DFT results

* Bi4Ti3O12 (I4/mmm, No. 139): r²SCAN (remark: has imaginary modes) high-frequency relative permittivity 6.94, refraction index 2.63, refractive index anisotropy (Δn) 0.148, sub-bandgap reflectance 0.202, high-frequency polarizability α_∞ 37.7 Å³ per formula unit, maximum polar LO phonon wavenumber 834 1/cm [experiment: Bi4Ti3O12 (phase not stated): refractive index 2.59 (single crystal)]